Computed values

formula; case; method; total outer-water charge (IAO) [e]
aqueous [FeBr2(H2O)4]⁺; octahedral, sextet; ωB97M-V/SMD//B3LYP-D4 with 12 explicit outer waters; 0.55
[Zr(C₇H₃NO₄)(OH)₂(H₂O)₂] species in an aqueous medium; "pentagonal bipyramidal, singlet, ligand bound by 2 carboxyl O and 1 ring N; ligand, in any protonation state: dipicolinate"; ωB97M-V/SMD//B3LYP-D4 with 12 explicit outer waters; 0.11
aqueous-phase [Ge(C₂H₃NO₂)(OH)₃]−; "trigonal bipyramidal, singlet, ligand bound by 1 O on N and 1 carbonyl O; ligand, in any protonation state: acetohydroxamate"; ωB97M-V/SMD//B3LYP-D4 with 12 explicit outer waters; -0.31
[Ag(C₂H₈N₂)(OH)] species in an aqueous medium; "T-shaped, singlet, ligand bound by 2 amine N; ligand, in any protonation state: ethylenediamine"; ωB97M-V/SMD//B3LYP-D4 with 12 explicit outer waters; -0.19
aqueous [Pb(C6H4O2)(OH)]⁻; "trigonal pyramidal, singlet, ligand bound by 2 phenolic O; ligand, in any protonation state: catecholate"; ωB97M-V/SMD//B3LYP-D4 with 12 explicit outer waters; -0.50
aqueous [Zn(C10H13N2O8)]⁻; "octahedral, singlet, ligand bound by 2 amine N and 4 carboxyl O, protonated at carboxyl O; ligand, in any protonation state: ethylenediaminetetraacetate"; ωB97M-V/SMD//B3LYP-D4 with 12 explicit outer waters; -0.44
aqueous-phase [Zr(H₃SiO₄)₂(OH)₃(H₂O)]−; "octahedral, singlet, ligand bound by 2 O, protonated at O ×6; ligand, in any protonation state: silicate"; ωB97M-V/SMD//B3LYP-D4 with 12 explicit outer waters; -0.12
triply charged cation [Rh(NH₃)₄(H₂O)₂]³⁺ in water; singlet octahedral complex; ωB97M-V/SMD//B3LYP-D4 with 12 explicit outer waters; 0.55